First-principles data

formula & symmetry & method & G [GPa] & modulus of elasticity in tension [GPa] & Poisson ratio (ν) & ρ [g cm⁻³] & inverse volume compressibility [GPa] & universal anisotropy index A^U \\
\hline
CaFeLaO₆Sn & Pc & r2SCAN+U & 81.4 & 211 & 0.29 & 6.01 & 171 & 0.06 \\
Ag₂In₃Mg₄ & P-1 & DFT-r2SCAN & 15.8 & 43.2 & 0.37 & 5.82 & 55.3 & 0.33 \\
Rh₇Sn₆Zr₄ & Im-3m & DFT-r2SCAN & 80.2 & 206 & 0.29 & 9.59 & 162 & 0.06 \\
YPdZnGa2 & I-4m2 & DFT-r2SCAN & 34.3 & 92.6 & 0.35 & 7.35 & 102 & 0.26 \\